Calculated properties

Crystal & System & Functional & Shortest bond from adsorbate O to surface Ir [Å] \\
\hline
O_ad on Cp/Ir(211) with a Cp surface density of 1.6 nm⁻² & 1.82 nm² cell & rev-vdW-DF2 & 1.92 \\